* TiBr2 (titanium(II) bromide), vanadium dopant on a titanium site in a sheet, x_V = 12.5%: DFT (PBEsol) work function φ 4.01 eV